{"formula": "TaPtCoZn", "sg": "F-43m", "xc": "DFT-r2SCAN", "remark": "not the ground state", "net spin moment [μB/atom]": 0.49}
{"formula": "CrCoPt2", "sg": "P4/mmm", "case": "+3% biaxial strain in the (001) plane", "xc": "HSE12s", "remark": "doubtful: it relaxed to a cell whose proportions differ from the given one's by over 8%", "net spin moment [μB/atom]": 1.65}
{"formula": "monoclinic PdFeSe₄", "sg": "C2/m", "case": "spins 120° spiral", "xc": "DFT-HSE06", "net spin moment [μB/atom]": 0.00}
{"formula": "orthorhombic Fe₃B", "sg": "Pnma", "xc": "DFT-r2SCAN", "net spin moment [μB/atom]": 1.80}
{"formula": "antiperovskite Mn₄N", "sg": "Pm-3m", "xc": "DFT-r2SCAN", "net spin moment [μB/atom]": 2.81, "observed": "saturation moment per atom 0.2 μB"}
{"formula": "FePdNi", "sg": "Amm2", "xc": "DFT-PBEsol", "net spin moment [μB/atom]": 1.27}
{"formula": "tetragonal Cu₅MnAs", "sg": "P4/mmm", "case": "at 5 GPa", "xc": "DFT-r2SCAN", "net spin moment [μB/atom]": 0.63}
{"formula": "rhombohedral InMoMg₂O₆", "sg": "R3", "xc": "MS1", "net spin moment [μB/atom]": 0.10}
{"formula": "tetragonal Ga₂ZnIr₂Co₂Fe", "sg": "P-4m2", "xc": "DFT-HSE06", "net spin moment [μB/atom]": 0.80}
{"formula": "monoclinic Ag₂Mn₂AsS₆", "sg": "C2/c", "xc": "DFT-r2SCAN", "remark": "doubtful: the cells may differ in a second way, such as a distortion that only some of them made, so their differences needn't come from the stated change", "net spin moment [μB/atom]": 0.64}
{"formula": "cubic AlCr", "sg": "Fd-3m", "case": "-1.5% biaxial strain in the (110) plane", "xc": "DFT-r2SCAN", "net spin moment [μB/atom]": 0.00}
{"formula": "rhombohedral FeRe₃Hf₂", "sg": "R-3m", "xc": "optPBE-vdW", "net spin moment [μB/atom]": 0.39}
{"formula": "triclinic MnGe₂O₅", "sg": "P-1", "case": "on the lattice of HgGe2O5", "xc": "DFT-r2SCAN", "net spin moment [μB/atom]": 0.62}
{"formula": "orthorhombic CdPdMnTi", "sg": "Pmmm", "xc": "DFT-r2SCAN", "remark": "doubtful", "net spin moment [μB/atom]": 0.37}
{"formula": "tetragonal Co₂UGe₂", "sg": "I4/mmm", "case": "+2.4% biaxial strain in the (001) plane, other dimensions held", "xc": "OFR2", "remark": "doubtful: the run may have ended in a false, metastable or unconverged electronic or spin state", "net spin moment [μB/atom]": 0.07}
{"formula": "trigonal Co₉FeCr₂N₃", "sg": "P-3m1", "xc": "MS-B86bl", "net spin moment [μB/atom]": 1.52}